Within r2SCAN meta-GGA, the (010) surface of orthorhombic Fe1 Hf1 Si1 (space group Pnma, No. 62) (thickness t = 7.9 Å) (remark: doubtful: it includes the strain energy of another functional's geometry) is found to have a specific surface energy of 2.85 J m⁻².
Within DFT-LDA, In substituting for Cd in Ti2CdPb (space group Pmmm) (1 in 8) is found to have a density of states within about 0.4 eV of the Fermi energy of 0.943 states/eV per atom.
monoclinic Mo1 O8 V3 (space group Cm, No. 8) was studied in SevenNet-0 (machine-learned potential), where its mean atomic volume equals 12.7 Å³ per atom.
The (11-20) surface of trigonal Pt1 S1 Te1 (space group P3m1, No. 156) (thickness t = 3.8 Å) was studied in PET-MAD-S 1.6 (machine-learned potential), where its specific surface energy equals 0.53 J m⁻².
The (101) surface of tetragonal Pt1 Si4 (space group P4/nbm, No. 125) (thickness t = 7.3 Å) was studied in PET-OMat-S (machine-learned potential), where its specific surface energy equals 0.90 J m⁻².
Within PET-OMat-S (machine-learned potential), rhombohedral Co2 Cu2 Ni3 (space group R3m, No. 160) is found to have a lowest zone-center optical phonon frequency (negative if imaginary) of 59.14 cm-1.
The (100) surface of GaAlS3 (space group C2/m) (22.7 Å film) was studied in DFT (PBEsol), where its ionization potential (IP) equals 6.15 eV.
Within MACE-MPA-0+D3(BJ) (machine-learned potential), a neutral Te vacancy (3-fold site) in rhombohedral scandium(III) telluride (space group R-3m, No. 166) (in the tellurium-rich limit, using a cell of 35 atoms) is found to have a formation energy of 2.60 eV.
trigonal Mo2 Nb1 (space group P-3m1, No. 164) was studied in DFT (PBE) (remark: doubtful: it includes the strain energy of another functional's geometry), where its E_f equals 0.30 eV per atom.
The (11-20) surface of trigonal As1 Ga1 In1 N1 (space group P3m1, No. 156) (thickness t = 3.8 Å) was studied in DFT-LDA (remark: doubtful: it includes the strain energy of another functional's geometry), where its specific surface energy equals 0.68 J m⁻².
In experiments on PbSe (Fm-3m), the band gap is 0.27 eV (halite). rock-salt PbSe (space group Fm-3m) was studied in DFT (PBEsol) (remark: doubtful: so small a gap may close between the k-points), where its calculated E_gap equals 0.04 eV.
Within DFT (PBEsol), Ga on the Ge site in monoclinic ordered PtPdGe0.5Si1.5 (space group Pm, No. 6) (substituted fraction x = 1/4) is found to have a substitution energy of -0.57 eV.
The (010) surface of monoclinic ordered AlP0.25As0.5Sb0.25 (space group Cm, No. 8) (thickness t = 6.1 Å) was studied in DFT-LDA, where its electron affinity χ equals 5.30 eV.
Within PET-OMat-S (machine-learned potential), a neutral H interstitial in A15 Nb3Pb (space group Pm-3n) (32-atom cell, Pb-rich) is found to have a formation energy of -0.12 eV.
Within DFT (PBE), a neutral Ga vacancy in hexagonal C2 Ga1 Nb1 (space group P63mc, No. 186) (32 atoms per supercell) is found to have a net spin magnetic moment per cell of 1.062 Bohr magnetons and a maximum local spin moment of 0.118 Bohr magnetons.
The (100) surface of monoclinic zinc metastannate (space group C2/m, No. 12) (thickness t = 18.9 Å) was studied in LAK (remark: doubtful: it includes the strain energy of another functional's geometry), where its specific surface energy equals 0.85 J m⁻².
Within DFT (PBEsol), cubic Ag1 La1 Mg2 (space group Fm-3m, No. 225) is found to have a mean atomic volume of 23.0 Å³ per atom.
A 2D sheet of 1T-tin diselenide (space group P-3m1, No. 164) (4-layer slab) was studied in MS2, where its ionization potential (IP) equals 6.18 eV.
Pb on the Ir site in tetragonal Ge1 Ir1 La1 (space group I41md, No. 109) (substituted fraction x = 1/10) was studied in MACE-MPA-0 (machine-learned potential), where its substitution energy equals 0.94 eV.
Within vdW-DF-cx, zinc-blende Si0.5Ge0.5 is found to have a mean atomic volume of 22.0 Å³ per atom.
Within MACE-MPA-0 (machine-learned potential), the (100) surface of orthorhombic Fe1 Mn2 Sn1 (space group Ama2, No. 40) (thickness t = 6.4 Å) is found to have a specific surface energy of 1.27 J m⁻².
The (110) surface of tetragonal ordered Mg0.6Zn0.4O (space group I4/mmm, No. 139) (thickness t = 6.4 Å) was studied in r2SCAN+D3(BJ)-ATM, where its ionization potential (IP) equals 5.09 eV.
The (001) surface of orthorhombic Mg1 O3 Zn2 (space group Immm, No. 71) (thickness t = 18.0 Å) was studied in DFT (PBE), where its ionization potential (IP) equals 5.37 eV.
Within LAK, orthorhombic ordered TlSe0.25S0.75 (space group Fmm2, No. 42) (remark: doubtful: it includes the strain energy of another functional's geometry) is found to have a mixing energy relative to TlSe and TlS in the I4/mcm structure of 3.597 meV/atom.